Simulation summary

crystal	space group	case	theory	remark	result
the reaction H2* + Br* → HBr* + H* on Si-terminated TiSi(210) (axes b < c < a)	-	-	harmonic transition-state theory on r²SCAN+rVV10//rev-vdW-DF2	the same calculation in rev-vdW-DF2 missed its lab check on barriers	log10 of the forward rate constant in s⁻¹ (200 °C, per site at unit coverages) -2.5; log10 of the forward rate constant in s⁻¹ (300 °C, per site at unit coverages) 0.3; log10 of the forward rate constant in s⁻¹ (400 °C, per site at unit coverages) 2.3; log10 of the backward rate constant in s⁻¹ (300 °C, per site at unit coverages) 10.2
amorphous In-Zn oxide (In:Zn = 1:1)	-	O atom (bonded to 2 In and 1 Zn at 2.05 to 2.14 Å), defect-free, quenched sample 1	r²SCAN with semicore states	such values missed their lab check; a learned potential made the glass	quadrupole coupling C_Q of ¹⁷O 5.10 MHz
S substituting for Al at the metastable form of the coincidence interface of RuAl(110) with O-terminated α-quartz SiO2(0001)	-	one solute atom per 1.26 nm², matched at 10:6 surface cells, rotated by 0°, SiO2 strained by 1.1% and -1%	DFT-PBEsol	the same calculation in r2SCAN missed its lab check; an idealized interface, with no sites tried inside the SiO2; the partner has distorted; the clean interface may be only metastable; the interface was relaxed in a higher electronic state; the conductor would break within itself first; the fracture surfaces are metastable; the bare oxygen-rich face may have a lower form	Rice-Wang change in the work of separation per solute atom (negative if embrittling) (solute on the RuAl fracture surface) -1.32 eV
wurtzite Al0.67Sc0.33N(0001) film sandwiched between two Al(111) electrodes under short-circuit boundary conditions	-	8 cation planes thick, ordered alloy with zigzag chains of the rarer cation, fcc Al strained to fit the film, abrupt single-domain model, with 1/3 N removed for each outermost cation at its top interface, polarized toward the top interface	TASK on r²SCAN+rVV10 geometries	not checked against measurements; an electrode reconstructed	out-of-plane electric field in the film (negative if it opposes the polarization) -2.0 MV/cm
gas-phase negative ion formation via e⁻ + InH2Cl → InHCl⁻ + H	-	-	CCSD(T)//ωB97X-D3(BJ)	not checked against measurements	thermochemical threshold energy at 0 K 0.70 eV
the reaction CCCHCHCHCC* + O* → CCCHCCHCC* + OH* on Ru(10-15)	-	-	optB88-vdW//rev-vdW-DF2	the same calculation in rev-vdW-DF2 missed its lab check	activation barrier from the separately adsorbed reactants 1.67 eV
8-formula-unit perovskite CaTiO3 cell containing 1 N and 1 F in place of O atoms	-	lowest arrangement found, stress-free, space group P1, pseudocubic axes a ≤ b ≤ c	DFT (LDA)	the same calculation in PBEsol on the r2SCAN+rVV10 structure missed its lab check	optical permittivity along a 6.17; optical permittivity along b 6.19; optical permittivity along c 6.16
interstitial O in a stack of amorphous SiO2 between Ru(0001) electrodes with 1.1 more O per nm²	-	9.4 Å from the electrode's outer plane at interface 1, in the amorphous SiO2, 10.5×10¹³ per cm²	LAK	one site in one model; a lone defect's would differ; only one void was searched; not checked against measurements	formation energy at the electrode's Fermi level (against O2 molecules) 0.75 eV
gaseous MoH4	-	name: molybdenum tetrahydride	B2GP-PLYP-D3(BJ)//ωB97X-D3(BJ)	the singlet is spin-contaminated, so the true gap is probably about twice this	electronic energy of the singlet relative to the triplet 0.47 eV
Ni3Si	Pm-3m	jump of one host Ni atom into a neighboring Ni vacancy, 2.45 Å jump with fractional vector 0.5, 0, 0.5	DFT-r2SCAN	not checked against measurements; not relaxed in its magnetic state	energy barrier 1.14 eV
the reaction Mo(PF)F* → Mo(PF)* + F* on Mo(110)	-	-	rev-vdW-DF2	-	Mo-F distance in the transition state (breaking bond) 3.03 Å; magnitude of the transition state's imaginary frequency (rigid slab) 72 cm-1; net Bader charge on the adsorbate in the transition state -1.29 e; zero-point correction to the forward barrier -0.02 eV
TiC	Fm-3m	ruthenium diffusing by the vacancy mechanism, on Ti's site, paired with a vacancy of Ti	DFT-r2SCAN	-	Bader charge of Ru (in the lowest state) 0.54 e; magnetic moment of Ru (in the lowest state) 0.0 μB; relaxation volume (in the lowest state) -2.6 Å³; shortest Ru-C distance (in the lowest state) 2.04 Å